crystal & space group & case & method & result & measured \\
\hline
HfTiMo₂CN₃ & P3m1, No. 156 & ε_[11̄00] = +3.6%, uniaxial & DFT-PBE & lattice parameter along the a axis 3.018 Å; c 11.29 Å; crystallographic density Dx 9.032 g/cc; avg. NN distance rNN 2.192 Å; distance from titanium to the closest atom in its first coordination shell 2.165 Å; distance from titanium to the furthest atom in its first coordination sphere 2.212 Å & - \\
fcc iridium & - & - & DFT-PBE & lattice parameter along the a axis 3.873 Å; crystallographic density Dx 21.97 g/cc; avg. NN distance rNN 2.739 Å & a = 3.84 Å (fcc, 298 K), density = 22420 kg/m³ (fcc, 290 K) \\